Calculated properties

Q: What does r²SCAN give for Co_Ta in anosovite-type Ta3N5 (4c site, 6-fold coordinated by nitrogen, average site–N distance 2.08 Å) (remark: this charge state isn't settled)?
A: The nearest-neighbor Co-N distance (charge state -2) is 1.89 Å and the off-centre displacement of the Co atom at charge -2 is 0.18 Å.